Compound  Symmetry  System  Theory  Remark  Result
the gas-phase reaction AlF3(NCMe) → AlF3 + MeCN  -  NCMe: acetonitrile  ωB97M(2)//PBE0-D3(BJ)  this method missed its lab check  bond dissociation energy at 298 K (as an enthalpy) 127.7 kJ/mol
substitutional N at the O site in amorphous InGaZnO4 quenched at 3 K/ps  -  O site originally coordinated by Zn (1.98 Å) and three In (2.15, 2.17, 2.19 Å), E_F at the CBM, referenced to ½N2 and ½O2  r2SCAN  a learned potential made the glass; not checked against measurements, and a related check on crystals missed; a single hole may be bound too weakly; one site in one model  energy of formation for charge state 0 5.13 eV
non-crystalline In–Ga–Zn oxide with [In]:[Ga]:[Zn] = 3:1:2  -  H atom (of a hydroxyl; nearest O at 0.980 and 2.00 Å; its O has Zn at 1.94 Å (which has 4 O), In at 2.23 Å (6 O), Ga at 2.33 Å (5 O)) at interstitial H (charge -1; as a hydroxyl; nearest metals Zn at 2.5 Å, Ga at 2.9 Å, In at 2.9 Å, Ga at 2.9 Å and In at 3.0 Å)  r2SCAN  such values missed their lab check, which had only other elements; a learned potential made the glass; it may ionize in a larger cell; metals trap two of the electrons, and in HSE06 such forms are almost never as stable as charge +1  C_Q(²H) 0.252 MHz; asymmetry parameter η of the electric field gradient tensor 0.01
Y3Rh2Si3  Cmcm  r2SCAN structure, axes a < b < c  PBEsol  -  ballistic-limit conductance per cross-sectional area, current crossing the (111) plane 0.322 ×10¹⁵ S/m²
CH3CH2CH3* → CH3CH2CH2* + H* on Ru/Si-terminated RuSi(110) with the CsCl structure  -  -  r2SCAN+rVV10//rev-vdW-DF2  not checked against measurements  reaction energy with each species adsorbed separately 0.56 eV
C on B's site beside C on N's site in free-standing monolayer h-BN  -  -  r2SCAN+rVV10  -  favored charge state with the Fermi energy at the gap centre 0.00 e
BCl3 adsorbate on a dried a-SiO2 slab with strained, exposed Si and 1.4 free OH groups/nm²  -  molecularly adsorbed at 0.69 per nm²  RPBE-D3//r2SCAN+rVV10  the same calculation in r2SCAN+rVV10 missed its lab check; one small patch, and a learned potential made the glass; the surface is metastable, as it has a lower form; at best metastable, as a reacted form is lower in r2SCAN+rVV10  adsorption energy E_ads (negative = exothermic) -0.28 eV
Ru⁺ production in the gas phase through e⁻ + RuCl → Ru⁺ + Cl + 2e⁻  -  -  PBE0-D3(BJ)//ωB97X-D3(BJ)  not checked against measurements; an atom's spin-orbit lowering may be too small  thermochemical threshold at 0 K 11.00 eV
2-atom Mo cluster on bare bixbyite In2O3(111)  -  lowest-energy configuration found, surface reaction allowed  r2SCAN+rVV10  this method missed its lab check; it reacts with the surface, and a lower structure may well be missing  −E_form per atom of the adsorbed cluster, relative to isolated adatoms (positive = stable) 0.32 eV; E_f/atom, referenced to the bulk metal 1.43 eV; per-atom atomization energy of the supported cluster, to free atoms and the bare surface 4.56 eV
oxygen-deficient antipolar Pbca Hf0.5Zr0.5O2 with cation fractions of 6.25% Al and 6.25% Sc compensated by vacancies at 3.12% of the oxygen positions  -  stress-free, Hf14Zr14Al2Sc2O62 SQS supercell, one configuration  r2SCAN  not checked against measurements  smallest pseudocubic lattice constant 5.021 Å; intermediate pseudocubic lattice parameter 5.059 Å; longest cell edge in the pseudocubic setting 5.211 Å
cubic C  Fd-3m  substitutional molybdenum impurity, spin-polarized, total moment 2 μB at charge state 0 and 1 μB at charge state -1  DD-r2SCAN  such values missed their lab check  E_rel (q = 0, from the q = -1 geometry) 0.03 eV; electron–phonon coupling strength (Huang–Rhys factor) in charge state 0, from the geometry of charge state -1 0.33; accepting-mode phonon energy ħΩ for charge state 0, along the 0/-1 configuration coordinate 85 meV; E_rel (q = -1, from the q = 0 geometry) 0.03 eV; electron–phonon coupling strength (Huang–Rhys factor) in charge state -1, from the geometry of charge state 0 0.33; accepting-mode phonon energy ħΩ for charge state -1, along the 0/-1 configuration coordinate 85 meV
loss of a neutral B atom on electron ionization of gaseous B(SH) to leave SH⁺ and 2 free electrons  -  -  CCSD(T)//ωB97X-D3(BJ)  not checked against measurements  thermochemical threshold at 0 K 14.41 eV
amorphous indium gallium oxide (1:2 In:Ga) with one O replaced by N  -  O site with Ga–O = 1.78 Å and In–O = 2.05, 2.12 Å before defect formation  r2SCAN  a learned potential made the glass; not checked against measurements, and a related check on crystals missed; a single hole may be bound too weakly; one site in one model  trap depth E_c − E_t (0/1-) 0.17 eV; trap level E_t − E_v (0/1-) 1.57 eV
Pca2₁ HfO2 with 6.25% Sr on cation sites, compensated by vacancies on 3.12% of O sites  -  stress-free, Hf30Sr2O62 SQS supercell, one configuration  r2SCAN+rVV10  not checked against measurements  isotropic aggregate bulk modulus, (K_V + K_R)/2 203 GPa; arithmetic mean of the Voigt and Reuss shear moduli 104 GPa
Si0.5Ge0.5(100)-p(2×2) (clean, asymmetric-dimer model)  -  C atom (in C3H9Si; bonded to 3 H and Si; one of 3 alike) of reacted SiMe3Cl (split into C3H9Si (on Ge) and Cl (on Si)), coverage 0.82 × 10¹⁴ cm⁻²  PBEsol ΔSCF on r2SCAN+rVV10 geometries  its lab check passed, but had no case like this; one random arrangement of the alloy; other products may be lower  C 1s core-level binding energy (CLBE, from the surface's pre-adsorption vacuum level, aligned to one measured peak) 288.94 eV
dissociation of IrF3Cl⁻ into IrF3⁻ and Cl in the gas phase  -  -  ωB97M-V//ωB97X-D3(BJ)  not checked against measurements; a ground state's spin is unsure  dissociation energy D_0 4.31 eV
interfacial F in the W(110)/N-TiN(111) coincidence interface (N-terminated TiN)  -  solute coverage 1 atom per 0.99 nm², 14:13 coincidence cell, 0.8° rotation, TiN strained 0.8% and -2.2%  r2SCAN  not checked against measurements; an idealized interface, with no sites tried inside the TiN  lowest segregation energy, referenced to a substitutional site in bulk W (negative values favour segregation) -3.81 eV
reaction iPr-amd* + HI* → HiPr-amd* + I* on Cu(111)  -  HiPr-amd: N,N'-diisopropylacetamidine, iPr-amd: N,N'-diisopropylacetamidinate  RPBE//rev-vdW-DF2  not checked against measurements  reaction energy with each species adsorbed separately -1.98 eV
clean (111) facet of Pt  -  reaction Ru(tmm)(CO)3 → Ru(tmm)(CO)2* + CO* (Ru(tmm)(CO)3 = tricarbonyl(trimethylenemethane)ruthenium) at a full inhibitor layer of trimethoxy(propyl)silane (bound by Si(nPr)(OMe)3 → SiC6H15O3* + ½ H2; 1.8 per nm²), less one molecule per cell,, 1.67 nm² periodic slab, gas held at 10 Pa  transition-state theory on rev-vdW-DF2//r2SCAN+rVV10  not checked against measurements; with estimated vibrations  activation energy for reaction out of the adsorbed state from the Arrhenius equation at 250 °C 0.37 eV; log10 of the forward rate constant from the adsorbed state (s⁻¹) at 250 °C 9.5; log10 of the back-reaction rate constant in s⁻¹ at 250 °C 9.5; log10(r_fwd / s⁻¹) per site at 250 °C, reverse reaction neglected 4.2
corundum (Al2O3)  -  native oxygen interstitial, spin-polarized, total moment 0 μB at charge state 0 and 1 μB at charge state -1  HSE06  one charge is never the lowest (negative U); from an extrapolated curve; such values missed their lab check  E_rel (q = -1, from the q = 0 geometry) 4.66 eV; electron–phonon coupling strength (Huang–Rhys factor) in charge state -1, from the geometry of charge state 0 70
gaseous CdF⁻  -  singlet, anion of: cadmium monofluoride  ωB97X-D3(BJ)  -  Hirshfeld charge q(Cd) -0.39 e; Hirshfeld charge q(F) -0.61 e
pair of neutral Mg and Cu atoms in vacuum  -  lowest state found, E(AB) − E(A) − E(B)  scalar-relativistic ωB97M-V  not checked against measurements  pair interaction energy at an interatomic distance of 0.45 Å 938.2 eV; pair interaction energy at an interatomic distance of 0.5 Å 689.3 eV; pair interaction energy at an interatomic distance of 0.6 Å 396.3 eV; pair interaction energy at an interatomic distance of 0.7 Å 241.5 eV; pair interaction energy at an interatomic distance of 0.8 Å 147.2 eV; pair interaction energy at an interatomic distance of 0.9 Å 88.60 eV
non-crystalline In–Ga–Zn oxide with [In]:[Ga]:[Zn] = 1:1:2  -  O atom (bonded to 2 In and 2 Zn; 2.81 Å from the defect) at interstitial H (charge +1; as a hydroxyl; nearest metals In at 2.5 Å, In at 2.6 Å, Zn at 2.7 Å, In at 2.8 Å and Zn at 2.8 Å)  HSE06 on r2SCAN geometries  such values missed their lab check; a learned potential made the glass  ¹⁷O quadrupole coupling C_Q (eQV_zz/h) -3.28 MHz
gas-phase electron-impact dissociative ionization GeH(CF3) + e⁻ → Ge(CF3)⁺ (rearranged) + H + 2e⁻  -  -  PBE0-D3(BJ)//ωB97X-D3(BJ)  not checked against measurements  thermochemical threshold at 0 K 10.22 eV